Computed values

Within BEEF-vdW, on RPBE's structures, the tetragonal NiCu2Zn (111) surface [No. 123] (remark: relaxed again to a volume 8% larger than its try's) is found to have an adsorption energy of OH by BEEF-vdW of -0.07 eV, an adsorption energy of Cl by BEEF-vdW of -1.20 eV and an adsorption energy of Cl less that of OH by BEEF-vdW of -1.13 eV.